Simulation summary

ferroelectric orthorhombic hafnia, vacancy–H defect pair (V$_{Hf}$–H$_{i}$) by HSE06 (remark: v_Hf–H_i(-5) may not be converged) → total spin moment for q = -5 0 μB
c-silicon, Ga–C defect pair (Ga$_{Si}$–C$_{i}$) by HSE06 → total spin moment for q = 0 1 μB, total spin moment for q = -1 0 μB
anatase TiO2 (I41/amd), Mg on Ti's site next to Mg on Ti's site by HSE06 (remark: the host may rearrange around Mg_Ti–Mg_Ti(-1)) → total spin moment for q = -1 1 μB
4H-silicon carbide, C–Cl defect pair (C$_{Si}$–Cl$_{C}$) by HSE06 (remark: C_Si–Cl_C can rearrange into a lower defect) → total spin moment for q = +3 0 μB, total spin moment for q = +2 1 μB, total spin moment for q = +1 0 μB, total spin moment for q = 0 1 μB
wurtzite GaN (P63mc), S on N's site next to a vacancy of Ga by HSE06 (remark: S_N–v_Ga can rearrange into a lower defect) → total spin moment for q = 0 2 μB, total spin moment for q = -1 1 μB, total spin moment for q = -2 0 μB
IGZO (No. 10), N–vacancy defect pair (N$_{O}$–V$_{Zn}$), an ordered alloy by HSE06 (remark: N_O–v_Zn(+3) can rearrange into a lower defect; the host may rearrange around N_O–v_Zn(+3); N_O–v_Zn can rearrange into a lower defect) → total spin moment for q = +3 0 μB
alpha-aluminum oxide, C–Ge defect pair (C$_{Al}$–Ge$_{Al}$) by HSE06 → total spin moment for q = +2 0 μB, total spin moment for q = +1 1 μB, total spin moment for q = 0 0 μB
wurtzite AlN (P63mc), Be on Al's site next to Be on Al's site by HSE06 → total spin moment for q = -1 1 μB, total spin moment for q = -2 0 μB
A-lanthana, H–O defect pair (H$_{i}$–O$_{i}$) by HSE06 (remark: the host may rearrange around H_i–O_i(-3); H_i–O_i(-3) may not be converged) → total spin moment for q = -3 0 μB
HZO (No. 7), La–Y defect pair (La$_{Hf}$–Y$_{Hf}$), an ordered alloy by HSE06 → total spin moment for q = 0 0 μB, total spin moment for q = -2 0 μB
monoclinic ZrO2 (P21/c), Ga on Zr's site next to Si on Zr's site by HSE06 → total spin moment for q = 0 1 μB, total spin moment for q = -1 0 μB
B4 zinc(II) oxide, Li–S defect pair (Li$_{Zn}$–S$_{O}$) by HSE06 (remark: Li_Zn–S_O(+5) can rearrange into a lower defect; Li_Zn–S_O(+5) may not be converged) → total spin moment for q = +5 0 μB